NbAl3 (I4/mmm), gallium on the niobium site (GaNb) by optB86b-vdW on r²SCAN geometries (remark: not checked against measurements) -> solution energy (against bulk Ga and bulk Nb) 3.27 eV
PtAl2 (Fm-3m), copper on the aluminum site (CuAl), chemical potentials bounded by the elemental phases or spontaneous vacancy formation, competing compounds not considered by RPBE on r²SCAN geometries (remark: not checked against measurements) -> solution energy (Pt-rich, Cu from bulk Cu) -0.07 eV, solution energy (Al-rich, Cu from bulk Cu) 1.25 eV
RhAl (Pm-3m), K on Rh's site, rich limits set by the pure elements or spontaneous vacancies, ignoring other compounds by r2SCAN meta-GGA (remark: not checked against measurements; may not be converged with the cell's size) -> solution energy (Rh-rich, K from bulk K) 7.12 eV, solution energy (Al-rich, K from bulk K) 5.33 eV
TiSi2 (Fddd), chromium on the titanium site (CrTi), chemical potentials bounded by the elemental phases or spontaneous vacancy formation, competing compounds not considered by optB86b-vdW on r²SCAN geometries (remark: not checked against measurements) -> solution energy (Ti-rich, Cr from bulk Cr) 1.00 eV, solution energy (Si-rich, Cr from bulk Cr) -0.66 eV
RuSi (Pm-3m), Ca on Si's site by optB86b-vdW on r²SCAN geometries (remark: not checked against measurements; may not be converged with the cell's size) -> solution energy (against bulk Ca and bulk Si) 1.03 eV
Sc2O3 glass, one H2 molecule, at the minimum-energy site of one simulation cell, centre 2.11 Å from the closest atom of the guest-free glass, closest contact H···O = 2.06 Å by PBE0-D3(BJ) on r²SCAN+rVV10 geometries (remark: not checked against measurements; a learned potential made the glass; bonds of the glass change; for the intact gas, which may also react with the glass) -> solution energy (from the free gas, negative if bound) 0.12 eV
HfAl2O5 glass, one N2 molecule, at the minimum-energy site of one simulation cell, centre 0.67 Å from the closest atom of the guest-free glass, closest contact N···Al = 2.02 Å by PBE0-D3(BJ) on r²SCAN+rVV10 geometries (remark: not checked against measurements; a learned potential made the glass; bonds of the glass change; for the intact gas, which may also react with the glass) -> solution energy (from the free gas, negative if bound) 0.82 eV
HfC (Fm-3m), palladium on the hafnium site (PdHf) by PBEsol on r²SCAN geometries (remark: not checked against measurements) -> solution energy (against bulk Pd and bulk Hf) 5.43 eV
Ta2AlC (P6_3/mmc), boron in an interstitial position (B_i), most stable site, B takes a site of C and pushes that atom out, B next to 6 Ta, host C displaced off the lattice sites, B taken from α-rhombohedral B by r²SCAN+rVV10 on rescaled r²SCAN geometries (remark: not checked against measurements; the lowest interstitial has a host atom off its site, which may take a high barrier to reach; in the undisturbed crystal it would dissolve less, bind to vacancies more strongly and perhaps move faster) -> solution energy (without zero-point energy) 0.96 eV
Co atom inserted into amorphous MgSiO3, total cell charge 0, mean over cells of the lowest-energy site by r²SCAN+rVV10 on r²SCAN geometries (remark: not checked against measurements; a learned potential made the glass; the glass settled further in some cells) -> solution energy (against bulk Co) 2.90 eV, solution energy (against a free Co atom) -2.00 eV
ZrC (Fm-3m), iron on the carbon site (FeC), chemical potentials bounded by the elemental phases or spontaneous vacancy formation, competing compounds not considered by RPBE on r²SCAN geometries (remark: not checked against measurements) -> solution energy (Zr-rich, Fe from bulk Fe) 4.17 eV, solution energy (C-rich, Fe from bulk Fe) 5.04 eV
MoN (Pnma), fluorine in an interstitial position (F_i), stablest site, F surrounded by 3 Mo and 4 N atoms, host N shifted off lattice sites, F reservoir: F2 gas by r2SCAN meta-GGA (remark: not checked against measurements; the defect's cell may have distorted, which slightly raises its energy) -> solution energy (without zero-point energy) 1.46 eV, solution energy (with zero-point energy) 1.52 eV
NbSi2 (P6_222), lanthanum on the silicon site (LaSi), chemical potentials bounded by the elemental phases or spontaneous vacancy formation, competing compounds not considered by optB86b-vdW on r²SCAN geometries (remark: not checked against measurements) -> solution energy (Nb-rich, La from bulk La) 3.26 eV, solution energy (Si-rich, La from bulk La) 4.06 eV
RhSi (Pnma), tungsten in an interstitial position (W_i) by optB86b-vdW on r²SCAN geometries (remark: not checked against measurements; it pushes an atom of Rh off its site) -> solution energy (against bulk W) 4.42 eV
MoP (P-6m2), N bound to the P vacancy, N adjacent to 6 Mo, relative to the defect-free crystal and gas-phase N2, pure P as reservoir for the removed P by PBEsol on rescaled r²SCAN geometries (remark: not checked against measurements) -> solution energy (without zero-point energy) 2.06 eV, solution energy (with zero-point energy from r2SCAN) 2.04 eV
Be atom inserted into amorphous Mo2C, initially placed in the largest voids and relaxed, averaged over sites by PBEsol on r²SCAN geometries (remark: not checked against measurements; a learned potential made the glass) -> solution energy (against bulk Be) -0.29 eV